Simulation summary

Q: What does r2SCAN+rVV10 give for BiFeB2O6 in R-3 (remark: not the ground state)?
A: The volume per atom is 10.7 Å^3/atom.

Q: What does r2SCAN give for LiHfPtIn in F-43m?
A: The cell length a is 6.462 angstrom, the mass per unit volume is 12.19 g/cm³ and the mean nearest-neighbor separation is 2.798 angstrom.

Task: estimate the r2SCAN result for Ni5AuSn6 in R-3 (-1.5% biaxial strain in the (0001) plane).
Answer: lattice strain perpendicular to the (0001) planes 1.452 %

Q: What does PBEsol give for Ag2MgSiO4 in I-42m?
A: The hole effective mass (harmonic mean over directions) is 2.514 m_e.

Task: estimate the rigid-ion Morse (force field) result for MgZnO2 in P-4m2.
Answer: energy relative to the composition-weighted average of ZnO and MgO in their F-43m forms -0.207 meV/atom

Task: estimate the r2SCAN result for LiYTeSe in R3m.
Answer: εs 19.6

Task: estimate the LDA result for Hf2MnRh in P4/mmm (+1.6% uniaxial strain along [110]).
Answer: DOS within ~0.2 eV of EF 0.334 states/eV per atom

Task: estimate the r2SCAN result for TiPt5 in Cmmm.
Answer: lowest zone-centre optic mode frequency (negative when imaginary) 91.76 1/cm